First-principles data

Crystal  System  Theory  Remark  Result
hydroxylated m-ZrO2(-111) with 4.5 bridging OH/nm²  MoOCl4 adsorbed, A = 1.33 nm², P = 10 Pa  transition-state theory on rev-vdW-DF2//r2SCAN+rVV10  not checked against measurements; includes a rearrangement of the surface  log10(equilibrium coverage) of the molecularly adsorbed species at 250 °C, as a fraction of sites and with reactions neglected 0.0
ZrCl4 on clean α-Al2O3(0001)  adsorbed as the whole molecule, 0.73 per square nanometre  r2SCAN+rVV10  -  q_ads (Bader, net) -0.36 e; E_vac(after adsorption) − E_vac(before adsorption) 0.50 eV
low-density amorphous InGaZnO4 (5.53 g/cm³)  H atom (neighbours Zn at 1.79 Å (which has 5 O), Zn at 1.82 Å (3 O); nearest O at 2.31 and 2.51 Å) at interstitial H (charge 0; as H on metal; nearest metals Zn at 1.8 Å, Zn at 1.8 Å, Zn at 2.8 Å, Ga at 3.1 Å and Ga at 3.1 Å)  HSE06 on r2SCAN geometries  a learned potential made the glass; the structure isn't a minimum in HSE06; this form is never the stable one in HSE06  site-projected s spin magnetisation (PAW sphere) 0.206 electrons
free-standing wz-AlN(0001) (bulk space group P6_3mc, thickness of 6 cation layers)  2×2 supercell, 3 OH⁻ adsorbed on the positive surface and as many H⁺ on the negative surface per 33 Å² cell  r2SCAN+rVV10  not checked against measurements  cation layer 1 effective coordination number (layers numbered from the +P face) 4.4; cation layer 2 effective coordination number (layers numbered from the +P face) 4.0; cation layer 3 effective coordination number (layers numbered from the +P face) 4.0; cation layer 4 effective coordination number (layers numbered from the +P face) 4.0; cation layer 5 effective coordination number (layers numbered from the +P face) 4.0; cation layer 6 effective coordination number (layers numbered from the +P face) 3.9